At the r2SCAN+rVV10 level, the reaction MoOCl4 → MoOCl3* + Cl* on amorphous HfO2 with 6.7 OH/nm² (lateral cell area: 1.19 nm²) (remark: this method missed its lab check on barriers; a lower path may exist; a proton moves first, over the path's highest saddle; includes a rearrangement of the surface; one patch of a glass that a learned potential made; other bonds change too) shows a reaction barrier from the adsorbed state of 0.41 eV.
According to RPBE//r2SCAN+rVV10, the reaction O-H* + Ru(C6H6)(chd) → O-Ru(C6H6)(chd·H)* (Ru(C6H6)(chd) = (benzene)(1,3-cyclohexadiene)ruthenium) on TiN(111) covered by a complete O layer continuing the N sublattice, with H on one third of the O atoms (lateral cell area: 0.93 nm²) (remark: r2SCAN+rVV10 missed its lab check on barriers; a lower path may exist; the saddle may be that of another motion) has a reaction barrier from the adsorbed state of 1.88 eV and a transition-state level, with the zero of energy at the separated reactants of 2.07 eV.